Computed values

crystal	symmetry	functional	computed least direct gap [eV]
monoclinic Cs2AgF8	#12	HSE06	1.64
monoclinic Rb2Na2IrO4	#14	HSE06	2.53
monoclinic Na2Bi2US6	#12	HSE06	2.56
trigonal CaCr(PO4)2	#147	r2SCAN+U	0.71